Calculated properties

Substitutional Sc on the Pt site at the 1/2⟨110⟩ 60° dislocation in Pt [Fm-3m] (Burgers vector 1/2⟨110⟩, line along ⟨110⟩, glide plane (111), one defect per 8.3 Å of line) was studied in r2SCAN on PBEsol geometries (remark: this method missed its lab check in other metals), where its Eb to the dislocation, positive if attractive equals 0.15 eV.
Within rev-vdW-DF2, SiF3I surface species on a Mo5Si3(110) slab with silicon termination is found to have a shortest I–Mo bond length between adsorbate and surface of 2.87 Å, a maximum F-Si bond length within the adsorbate of 1.59 Å and an intramolecular Si–I bond length of the adsorbed species of 2.54 Å.
Within PBEsol on HSE06 geometries, Y on Al's site in wurtzite AlN [P63mc] (charge +1, spin 1/2, about Cs symmetry, nucleus: Al with 4 N at 1.85 to 1.96 Å, 1.96 Å from the atom with the most spin) is found to have an aluminum-27 nuclear quadrupole coupling eQV_zz/h of 9.66 MHz and a N↑ − N↓ in the atom's Voronoi cell of 0.001 electrons.
Pd on Si's site in 4H-SiC [P63mc] (4H polytype, charge -1, spin 3/2, on the hexagonal site of Si, about C3v symmetry, nucleus: Pd with 4 C at 2.08 to 2.09 Å, part of the defect and with the most spin) was studied in r2SCAN on HSE06 geometries (remark: transition-metal guests' couplings missed their lab check; the orbital term is left out, and may be large), where its anisotropic hyperfine parameter b for ¹⁰⁵Pd (A∥ = a + 2b) equals 0.48 MHz.
The F-F pair (F_N–F_N) in alpha-GaN (charge +1, spin 1/2, about C1 symmetry, nucleus: N with 4 Ga at 1.94 to 1.95 Å, 1.95 Å from the atom with the most spin) was studied in DD-PBE0 on HSE06 geometries (remark: this charge is never the stable one), where its isotropic part of the nitrogen-14 hyperfine tensor equals 28.2 MHz, its axial part b of the ¹⁴N hyperfine interaction (A∥ = a_iso + 2b) equals 3.26 MHz and its N↑ − N↓ in the atom's Voronoi cell equals 0.072 electrons.
the wet-etch step in which aqueous HF2⁻ with NH4⁺ cleaves the Ge-Ge bond of GeH(OH)2-GeH3 (cluster model of Ge) (3 further explicit waters, etchant at 1 mol/L, its parts already together, associative path) was studied in ωB97M-V/SMD//B3LYP-D4 (remark: this method missed its lab check), where its electronic energy of the product complex relative to the isolated reactants equals -71.6 kJ/mol.
One CH4 molecule in glassy As2Se3 (at one cell's lowest site, centred 2.57 Å from the nearest atom of the undisturbed glass, closest contact H to Se 2.80 Å, at rest) was studied in r2SCAN+rVV10 (remark: a learned potential made the glass), where its highest harmonic eigenfrequency of the guest with the glass immobilised equals 3130 cm^-1, its 2nd highest harmonic eigenfrequency of the guest with the glass immobilised equals 3120 cm^-1, its harmonic vibrational frequency of the guest's 3rd highest mode with the glass atoms frozen equals 3100 cm^-1, its 4th highest harmonic vibrational wavenumber of the guest in the rigid glass equals 2980 cm^-1, its 5th highest harmonic vibrational wavenumber of the guest in the rigid glass equals 1520 cm^-1 and its 6th highest harmonic vibrational wavenumber of the guest in the rigid glass equals 1510 cm^-1.
the reaction 5 Ti(CH3CH(CH3)O)4(g) + 3 SiH3N(CH3)2(g) → Ti5Si3(s) + 20 CH3C(CH3)O(g) + 3 CH3NCH2(g) + 16 H2(g) was studied in ωB97M(2) with measured sublimation enthalpies and rev-vdW-DF2's formation energy of the solid (remark: the same calculation in ωB97M-V missed its lab check), where its change in enthalpy on reaction, ΔH, at 298 K equals 29.68 eV.
Within binary-encounter-Bethe (BEB) theory on G0W0 levels//ωB97X-D3(BJ), gaseous Te(SiH3)2 (name: bis(silyl)tellurium) (remark: not checked against measurements) is found to have an E(σ_max) for electron-impact ionization of 54 eV.
Within rev-vdW-DF2, the band of the antisymmetric deformation of CH3 bonded to Pt (mixed with the antisymmetric deformation of CH3 bonded to two Mo and Pt; 2 modes per cell) at the reacting site after the step Pt(MeCp)Me3 → Pt(MeCp)Me2* + Me* on bare (110)-oriented Mo (1.1 nm² cell) (remark: not checked against measurements; other bonds also changed, which the equation doesn't show; the product may have lower forms) is found to have an infrared band strength per cell for out-of-plane polarisation of 0.2 km/mol.
Within DFT (LDA), a bilayer of SnSSe (S-Sn-Se from the bottom) on SnS2 in AbC AbC stacking (sites lettered from the bottom, anions in capitals, strained to a common lattice) (remark: not checked against measurements) is found to have a valence-band maximum (VBM) vs. vacuum above the slab of -6.007 eV and a CBM energy referenced to the top-surface vacuum level of -5.245 eV.
One Ne atom in glassy Zr2Al2O7 (at one cell's bottleneck, in a ring of 3 Al, 2 Zr and 5 O atoms, centred 1.2 Å from the nearest atom of the undisturbed glass, closest contact Ne to O 2.11 Å) was studied in r2SCAN on r2SCAN+rVV10 geometries (remark: not checked against measurements; a learned potential made the glass; bonds of the glass change; counted from a lower form of the glass), where its permeation activation energy EP (maximum along the most favorable pathway through the glass, measured from the free gas) equals 2.98 eV and its bottleneck energy of the easiest diffusion path through the glass, relative to the most stable site equals 2.58 eV.
The reaction SiF4(g) → SiF3* + F* (dissociative adsorption) at neighbouring atoms of two dimers in one row (bare Si and bare Si) on otherwise H-covered Si(001)-2×1 (2.36 nm² cell) was studied in rev-vdW-DF2//r2SCAN+rVV10 (remark: r2SCAN+rVV10 missed its lab check on barriers), where its barrier height referenced to the adsorbed state equals 0.23 eV, its relative energy of the transition state (zero = separated reactants) equals 0.02 eV, its backward reaction barrier equals 2.13 eV and its maximum uphill energy along the reaction pathway, from any state to any later one equals 0.23 eV.
near-interfacial B_i defect in an a-Al2O3/a-InGaZn4O7 stack (1.2 Å into the amorphous InGaZn4O7 from interface 1, bonded to 3 O at charge +3, bonded to 3 O at charge +1) was studied in DFT (r2SCAN) (remark: one site in one model; includes a wider rearrangement of the stack; not converged with the cell's size; its depth differs with its charge; the same calculation in HSE06 missed its lab check), where its effective electron correlation energy, U_eff, of the defect in charge state +2 equals -2.96 eV.
Within HSE06-D3(BJ)//r2SCAN+rVV10 with a ωB97M-V cluster correction, the etch step (*Ge)SiH2(OH) + H(g) → *Ge• + SiH3(OH)(g) (H• breaking the last Si-Ge back bond, from the Si side) on mono-H-terminated Ge(111), one H per top-layer Ge (1.25 nm² cell) (remark: r2SCAN+rVV10 missed its lab check on barriers; no saddle was found; semilocal DFT tends to lower or remove radicals' barriers) is found to have an overall activation energy with desorption included, taken as the largest climb from any state to a later one of 0.29 eV.
An O atom (bonded to 2 In, 1 Ga and 1 Zn; 2.61 Å from the defect) at an O vacancy with one H 2.5 Å away (charge -1; as H on metal; the missing O was bonded to 2 In and 2 Zn; the metals nearest to the vacant site are In at 1.7 Å, Zn at 1.8 Å, In at 2.1 Å, Zn at 2.3 Å and Ga at 3.4 Å) in InGaZnO4 in a low-density amorphous state at 5.24 g/cm³ was studied in DFT (r2SCAN) (remark: such values missed their lab check; a learned potential made the glass; it may ionize in a larger cell; metals trap two of the electrons, and in HSE06 such forms are almost never as stable as charge +1), where its C_Q(¹⁷O) equals -3.17 MHz and its EFG asymmetry parameter η equals 0.41.
Within DD-PBE0 on HSE06 geometries, the Al-Al pair (Al_Si–Al_Si) in ZrSiO4 [I41/amd] (charge -1, spin 1/2, about Cs symmetry, nucleus: Si with 4 O at 1.62 to 1.63 Å, 3.55 Å from the atom with the most spin, mean of 2 alike) (remark: this charge is never the stable one; the isotropic part lacks core polarization) is found to have an isotropic ²⁹Si hyperfine parameter A_iso of 1.02 MHz and a silicon-29 dipolar hyperfine coupling constant (A∥ − A_iso)/2 of -0.31 MHz.
Within DFT (r2SCAN), an O interstitial near where Al2O3 meets the (0001) face of GaN (3.8 Å into the amorphous Al2O3 from interface 1, the Ga face, (0001), of GaN against Al2O3, bonded to 2 Al + 1 O at charge 0, bonded to 3 Al at charge -2, Fermi level at the VBM of GaN, against O2 molecules) (remark: one site in one model; not checked against measurements) is found to have an E_f (q = 0) of 0.50 eV, an E_f (q = -1) of 1.07 eV and an E_f (q = -2) of 1.38 eV.
Within optB88-vdW on rev-vdW-DF2 geometries, an ordered monolayer of the silanetriol C12H28O3Si (O-H* + R-Si(OH)3 → O-Si(OH)2R* + H2O, R = dodecyl) on hydroxylated monoclinic ZrO2(-111) at a bridging-OH density of 4.5 nm⁻² (remark: this kind of calculation missed its lab check; the silanes aren't cross-linked; at one density or more, includes a rearrangement of the surface; at one density or more, protons moved, so the layer isn't quite the equation's product) is found to have a grafting density σ with the lower energy per molecule (tested at 2.25 and 4.51) of 2.25 molecules/nm².
Within DFT (r2SCAN), the Si-vacancy pair (Si_As–V_B) in zinc blende BAs (in its lowest form at each charge) (remark: not checked against measurements) is found to have a minimum principal component of the elastic dipole tensor for q = 0 (positive = expansive) of -5.3 eV, an intermediate eigenvalue of the elastic dipole tensor in charge state 0 (positive for lattice expansion) of 0.1 eV and a maximum eigenvalue of the elastic dipole tensor Pij for q = 0 (positive = expansive) of 0.1 eV.
Within r2SCAN+rVV10 on rescaled r2SCAN geometries, P at a vacancy trap on the Al sublattice of Al3Nb [I4/mmm] (the lowest of the inequivalent Al sites) (remark: not checked against measurements; includes the vacancy's move to another kind of site) is found to have a log₁₀(N_vac/N_host) for a trapped P fraction of 0.5 at T = 100 °C of -81.1, a log₁₀(N_vac/N_host) for a trapped P fraction of 0.5 at T = 400 °C of -45.2 and a log₁₀(N_vac/N_host) for a trapped P fraction of 0.5 at T = 800 °C of -28.6.
P on Si's site with added H near the SiO2/Si(001) interface, model 3 (0.3 Å into the Si from interface 1) was studied in hybrid DFT (HSE06) (remark: one site in one model; not checked against measurements), where its energy required to remove the H atom to a free neutral atom at fixed defect charge +1 equals 2.10 eV.
An O atom (in C2H3O2; bonded to C, and to Zn of the surface; one of 2 alike) of reacted acetic acid (split into C2H3O2 (on Zn) and H (on F)) on fluorinated wurtzite ZnO(0001), with 5.6 bridging F per nm² (coverage 0.92 per nm²) was studied in r2SCAN on r2SCAN+rVV10 geometries (remark: the slab has an unscreened polarization field; other products may be lower), where its ground-state QTAIM charge of O equals -1.28 e, its atoms-in-molecules (AIM) charge on O with the core vacancy present and its charge counted equals -0.75 e, its ΔN_Bader of the adsorbate (core-hole state minus ground state, overestimates charge transfer) equals 0.22 and its peak-to-peak variation of the initial-state oxygen 1s shift among like atoms equals 0.12 eV.
Within r2SCAN+rVV10, a 4-atom Pd cluster on Al(111) (unreacted with the surface) (remark: this method missed its lab check; a larger cell may hold a lower, longer shape; rests on an intact structure that is metastable against reacting with the surface) is found to have a ΔE(upright or heaped − flat-lying) of 1.81 eV.
Within DFT (r2SCAN), an In atom (bonded to 5 O; to 6 O without the defect; 3.54 Å from the defect) at an O vacancy with one H 2.8 Å away (charge -1; as H on metal; the missing O was bonded to 3 In; the metals nearest to the vacant site are In at 1.9 Å, In at 2.0 Å, In at 2.5 Å, In at 3.1 Å and In at 3.2 Å) in amorphous oxide with a metal composition of In:Ga:Zn = 4:2:3 (remark: not checked against measurements; a learned potential made the glass; metals trap two of the electrons, and in HSE06 such forms are almost never as stable as charge +1; without the cell's charged background, about 0.2 eV higher per unit of positive charge; with the core hole its sign may differ) is found to have an In 1s BE shift (initial state only) vs. mean In BE of the defect-free film of -0.11 eV and an initial-state chemical shift of the In 1s XPS binding energy from the same atom's defect-free value of -0.09 eV.
Ge-Si bond oxidation of the SiGe model cluster GeH2(OH)-SiH3 by aqueous peroxyacetic acid/HF (3 further explicit waters, etchant at 1 mol/L, its parts already together, multistep oxidation) was studied in LC-ωPBE-D3(BJ)/SMD//B3LYP-D4 (remark: this method missed its lab check; ωB97M-V's barriers for Ge and SiGe are far above those from measured etch rates), where its activation free energy at 25 °C (largest rise from the reactants or any earlier minimum) equals 105.7 kJ/mol and its common logarithm of the transition-state theory (TST) rate per bond per second with 1 molar pre-associated etchant at 25 °C equals -5.7.
solid Ru(C8H10)(acac)2 (C8H10 has SMILES C1=CC2C=CC1CC2) (molecular crystal, space group P21, 8 formula units per primitive cell) was studied in PBE0-D4//rev-vdW-DF2 (remark: the same calculation in rev-vdW-DF2 missed its lab check on differences between like compounds), where its static energy of sublimation ΔE_sub, phonons and molecular vibrations excluded equals 113.7 kJ/mol, its enthalpy of sublimation at 298 K, estimated as the static sublimation energy minus 2RT equals 108.8 kJ/mol and its D4 vdW part of the vibrationless sublimation energy equals 129.6 kJ/mol.
The band of the O-C stretch of CH3 bonded to O (mixed with the Hf-O stretch of O bonded to C and Hf; the higher in wavenumber of 2 such; one mode per cell) at the reacting site after the step O-Hf(OMe)3* + H2S → O-Hf(OMe)2(SH)* + MeOH (earlier: Hf(OMe)4 monomer binds at O-H and loses OMe as MeOH) on (101)-oriented alpha-cristobalite SiO2 with 4.9 Q3 Si-OH surface sites per nm² (1.6 nm² cell) was studied in rev-vdW-DF2 (remark: not checked against measurements; the product may have lower forms), where its infrared band strength per cell for out-of-plane polarisation equals 70 km/mol.
a parallel-stacked AlSe bilayer (GaSe structure) along the AbbA BccB → AbbA CaaC sliding path (sites lettered from the bottom, anions in capitals) was studied in rev-vdW-DF2 (remark: not checked against measurements), where its unit-cell parameter frozen at the single-layer value equals 3.755 Å, its change in the electrostatic potential offset (upper vacuum plateau minus lower) equals 3.3 mV, its magnitude of ΔP_2D/2 on switching (out-of-plane dipole per unit area) equals 0.015 pC/m, its C11 (2D, monolayer) equals 74.5 N/m and its C12 (2D, monolayer) equals 17.8 N/m.
W incorporated on the Hf sublattice (W_Hf) in ZrHfO4 [Pc] (polar orthorhombic phase, Hf and Zr in alternate (001) planes, charge -2, spin 1, about C1 symmetry, nucleus: W with 6 O at 2.07 to 2.28 Å and 1 Zr at 2.87 Å, part of the defect and with the most spin) was studied in hybrid DFT (HSE06) (remark: transition-metal guests' couplings missed their lab check; this charge is never the stable one; the orbital term is left out, and may be large; the isotropic part lacks core polarization; in a test radical the isotropic part was over 25% off the all-electron value), where its anisotropic ¹⁸³W hyperfine coupling constant b (A∥ = a + 2b) equals 6.56 MHz.
Within r2SCAN with HSE06 band edges, Ca incorporated on the Mg sublattice (Ca_Mg) in rutile MgF2 [P42/mnm] is found to have a single stable charge state of the dopant of 0.00 e.
The Ca-Si pair (Ca_Al–Si_Al) in alpha-Al2O3 (in its lowest form at each charge) was studied in DD-r2SCAN (remark: not checked against measurements), where its relaxation volume of the defect with charge +1, electron chemical potential at the VBM equals 9.1 Å^3 and its defect relaxation volume in charge state +1 at EF = E_CBM equals 17.2 Å^3.